Calculated properties

[r²SCAN] CdCu2S3SeSi in Cm, monoclinic: crystallographic density D_x = 4.63 g/cc, energy above the convex hull of competing phases = 14 meV per atom, cohesive energy per atom = 3.70 eV/atom
[r2SCAN+rVV10] B12NiO54S11 in P1, triclinic: crystallographic density D_x = 2.85 g/cc, energy above the convex hull of competing phases = 68 meV per atom, cohesive energy per atom = 5.13 eV/atom
[r²SCAN] BaSr3Sn4O12 in Pm: crystallographic density D_x = 6.56 g/cc, energy above the convex hull of competing phases = 10 meV per atom, cohesive energy per atom = 5.16 eV/atom
[r²SCAN] BaSr2V2O8 in R-3m: crystallographic density D_x = 4.77 g/cc, energy above the convex hull of competing phases = 0 meV per atom, cohesive energy per atom = 6.03 eV/atom
[r²SCAN] PdPt7 in Fm-3m: crystallographic density D_x = 20.05 g/cc, energy above the convex hull of competing phases = -9 meV per atom, cohesive energy per atom = 5.48 eV/atom, density of states at the Fermi energy = 1.83 per eV per atom
[r²SCAN] Ni2PdSe2 in I4/mmm: crystallographic density D_x = 8.10 g/cc, energy above the convex hull of competing phases = 19 meV per atom, cohesive energy per atom = 3.98 eV/atom, density of states at the Fermi energy = 0.57 per eV per atom
[r2SCAN+rVV10] Sn5Te6 in R-3m, rhombohedral: crystallographic density D_x = 6.42 g/cc, energy above the convex hull of competing phases = -4 meV per atom, cohesive energy per atom = 3.17 eV/atom, density of states at the Fermi energy = 0.43 per eV per atom
[r²SCAN] TaNi3Pt4 in I4/mmm: crystallographic density D_x = 17.06 g/cc, energy above the convex hull of competing phases = 29 meV per atom, cohesive energy per atom = 5.98 eV/atom, density of states at the Fermi energy = 0.67 per eV per atom
[r2SCAN+rVV10] titanium(IV) sulfide (TiS2) in R-3m, rhombohedral: crystallographic density D_x = 2.93 g/cc, energy above the convex hull of competing phases = 27 meV per atom, cohesive energy per atom = 5.18 eV/atom; vs experimental value: TiS2 (P-3m1): density 3.22 g/cm³ (293 K), cohesive energy 4.94 eV per atom (heats of formation)
[r²SCAN] Mg2Ge3O8 in C2/m: crystallographic density D_x = 4.88 g/cc, energy above the convex hull of competing phases = 37 meV per atom, cohesive energy per atom = 5.10 eV/atom
[r2SCAN+U] SrCo2V2O8 in I41cd: crystallographic density D_x = 4.55 g/cc, energy above the convex hull of competing phases = -11 meV per atom
[r²SCAN] As2CaZn2 in P-3m1, trigonal: crystallographic density D_x = 5.12 g/cc, energy above the convex hull of competing phases = -95 meV per atom, cohesive energy per atom = 2.95 eV/atom; vs experimental value: density 5.06 g/cm³ (CaAl2Si2 type, X-ray density, X-ray diffraction)
[r2SCAN+rVV10] PbSn2Te3 in P-3m1: crystallographic density D_x = 7.06 g/cc, energy above the convex hull of competing phases = 2 meV per atom, cohesive energy per atom = 3.27 eV/atom
[r2SCAN+rVV10] La2STe2 in Cmc2_1, orthorhombic: crystallographic density D_x = 5.66 g/cc, energy above the convex hull of competing phases = 41 meV per atom, cohesive energy per atom = 5.38 eV/atom
[r²SCAN] C3N2Ti8 in C2/m, monoclinic: crystallographic density D_x = 4.74 g/cc, energy above the convex hull of competing phases = 17 meV per atom, cohesive energy per atom = 6.55 eV/atom, density of states at the Fermi energy = 0.44 per eV per atom
[r2SCAN+rVV10] B6Ge2O16Sr3 in P-1, triclinic: crystallographic density D_x = 4.16 g/cc, energy above the convex hull of competing phases = -1 meV per atom, cohesive energy per atom = 6.31 eV/atom